Calculated properties

Compound; Space group; Method; Remark; Density of states within about 0.4 eV of the Fermi level [states/eV per atom]
CaNi4S8; R-3m, no. 166; HSE; -; 0.595
WAlSeS3; Amm2, no. 38; HSE; doubtful: the cells may differ in a second way, such as a distortion that only some of them made, so their differences needn't come from the stated change; 0.187